Simulation summary

| compound | space group | case | method | computed direct band gap [eV] | measured |
|---|---|---|---|---|---|
| ZrMo2O8 (zirconium molybdate) | P-3m1, no. 164 | under biaxial strain of +1.5% in the (0001) plane | HSE06@PBE | 4.935 | - |
| Zr2As3PS12 | Pm, no. 6 | - | HSE06@PBE | 2.291 | - |
| zinc blende aluminum antimonide | - | - | revPBE+D3(BJ) | 1.402 | smallest direct gap = 2.38 eV (sphalerite) |
| KLaC2O6 | Cm | +3% biaxial strain in the (001) plane | AM05 | 3.927 | - |